Simulation summary

* Sn$_2$ZnAgBa$_2$ in P-6m2, Sn-119 Moessbauer spectrometry: r²SCAN mean IS (vs. CaSnO$_3$ or SnO$_2$) 1.90 mm/s
* Sn$_3$SeS$_3$ in P2$_1$/m, Sn-119 Moessbauer spectrometry: r2SCAN+rVV10 mean IS (vs. CaSnO$_3$ or SnO$_2$) 2.60 mm/s
* SrRhPdSn2 in P4/nmm, tetragonal, 119Sn Mössbauer spectrum: r²SCAN mean IS (vs. CaSnO$_3$ or SnO$_2$) 1.80 mm/s
* MnGaSn2S5 in Cmc21, 119Sn Mössbauer spectrum: r2SCAN+rVV10 mean IS (vs. CaSnO$_3$ or SnO$_2$) 3.54 mm/s
* CaCoSn3 in I4mm, 119Sn Mössbauer spectrum: r²SCAN mean IS (vs. CaSnO$_3$ or SnO$_2$) 2.13 mm/s
* Sn$_5$Cu$_6$Y$_3$ in Immm, Sn-119 Moessbauer spectrometry: r²SCAN mean IS (vs. CaSnO$_3$ or SnO$_2$) 1.69 mm/s
* Sc3PdSn3 in C2/m, 119Sn Mössbauer spectrum: r²SCAN mean IS (vs. CaSnO$_3$ or SnO$_2$) 1.80 mm/s
* Sn$_3$BaS$_4$ in Cmcm, Sn-119 Moessbauer spectrometry: r2SCAN+rVV10 mean IS (vs. CaSnO$_3$ or SnO$_2$) 3.31 mm/s
* Sn$_2$PdY$_3$ in Pnma, Sn-119 Moessbauer spectrometry: r²SCAN mean IS (vs. CaSnO$_3$ or SnO$_2$) 1.73 mm/s
* Sn$_4$AgCo in C2/c, Sn-119 Moessbauer spectrometry: r²SCAN mean IS (vs. CaSnO$_3$ or SnO$_2$) 2.40 mm/s
* Sn$_2$AgKCl$_6$ in P1, Sn-119 Moessbauer spectrometry: r2SCAN+rVV10 mean IS (vs. CaSnO$_3$ or SnO$_2$) 3.72 mm/s
* Sn2AsP in Amm2, 119Sn Mössbauer spectrum: r²SCAN mean IS (vs. CaSnO$_3$ or SnO$_2$) 2.44 mm/s
* Sn$_7$Ru$_2$Sr$_3$ in Cmmm, Sn-119 Moessbauer spectrometry: r²SCAN mean IS (vs. CaSnO$_3$ or SnO$_2$) 2.13 mm/s
* Sn$_5$Al$_2$Ba$_5$ in C2/m, Sn-119 Moessbauer spectrometry: r²SCAN mean IS (vs. CaSnO$_3$ or SnO$_2$) 2.13 mm/s
* RaSn$_2$O$_4$H$_2$ in P2$_1$/m, Sn-119 Moessbauer spectrometry: r2SCAN+rVV10 mean IS (vs. CaSnO$_3$ or SnO$_2$) 2.27 mm/s
* Sn$_5$Cr$_3$Li$_4$O$_{16}$ in Cm, Sn-119 Moessbauer spectrometry: r²SCAN mean IS (vs. CaSnO$_3$ or SnO$_2$) 0.53 mm/s